First-principles data

PBEsol run on manganese chromite [I41md, No. 109], neutral Cr vacancy, supercell of 28 atoms finished: average nearest-neighbor outward relaxation at the defect site = 0.197 Å, largest displacement magnitude among host-lattice atoms = 0.258 Å
optB88-vdW run on Nb2C [Pnma], (100) surface, 5.4 Å film finished: density of electronic states g(E) within roughly 0.2 eV on either side of the Fermi level = 1.026 states/eV per atom
HSE06 run on rock-salt cadmium sulfide [Fm-3m, No. 225], (110) surface plane, film thickness 17.2 Å finished: calculated minimum vertical band gap = 0.917 eV; vs expt.: bulk CdS (hexagonal, P63mc): band gap = 2.42 eV
PBEsol run on AgAu3 [C2/m, No. 12], (010) surface plane, film thickness 8.6 Å finished: average nearest-neighbor distance ⟨d_NN⟩ = 2.795 Å, slab thickness between the outermost nuclei = 7.106 Å, closest atom–atom distance = 2.770 Å
r²SCAN+rVV10 run on TaMoS4 [P-6m2], neutral Ta vacancy, under +1% of biaxial strain in the (0001) plane, 24-atom cell finished: density of electronic states g(E) within roughly 0.4 eV on either side of the Fermi level = 0.285 states/eV per atom
EAM (force field) run on Mo2W3 [C2/m, No. 12], (001) surface plane, film thickness 14.9 Å finished: E_surf = 2.54 J/m2
PBEsol run on Cd3S5SeZn3 [P3m1, No. 156], neutral Cd vacancy (site 1 of 3), supercell of 36 atoms (remark: doubtful) finished: total spin magnetic moment of the cell = 0.155 μB, largest on-site spin moment = 0.034 μB
PBEsol run on wurtzite ZnO [P63mc], neutral H interstitial, 36-atom cell finished: largest displacement magnitude among host-lattice atoms = 0.810 Å